Crystal & Space group & Theory & Result \\
\hline
Ag$_3$Ga$_2$Zn$_4$ & P3m1 & r²SCAN & energy of formation 0.03 eV per atom \\
CaInS$_4$Yb & Pnma & r2SCAN+rVV10 & electron mass (along b) 4.2 m_e \\
Ca2ScOsO6 & P21/c & r²SCAN & gap slope with pressure -4.9 meV/GPa; theoretical gap slope with log volume 0.84 eV; theoretical least direct gap slope with log volume 0.84 eV; log moment slope with log volume 0.11; hydrostatic bulk modulus 172 GPa \\
MgWFe4 & F-43m & r²SCAN & mean Bader charge (Mg) 1.59 e; mean Bader charge (W) -0.15 e; mean Bader charge (Fe) -0.36 e \\